DFT results

Within SevenNet-0 (machine-learned potential), TaNbVN3 [P-6, no. 174] is found to have a K_0 of 257 GPa.
HfSnS4 [P3m1, no. 156] (biaxial ε_∥ = +1.5%, (0001) plane) was studied in r2SCAN+rVV10, where its volume equals 23.3 Å³/atom.
BaCaF2 [R-3m, no. 166] was studied in PBEsol, where its Hill-averaged shear modulus G_H equals 17.82 GPa, its isotropic Young's modulus in the Voigt–Reuss–Hill (VRH) scheme equals 46.70 GPa, its elastic stiffness constant C11 equals 65.66 GPa, its elastic stiffness constant C12 equals 29.40 GPa, its elastic stiffness constant C13 equals 27.20 GPa and its elastic stiffness constant C33 equals 70.14 GPa.
AgCu2Al [Ama2] was studied in HSE06, where its calculated bandgap equals 0.00 eV.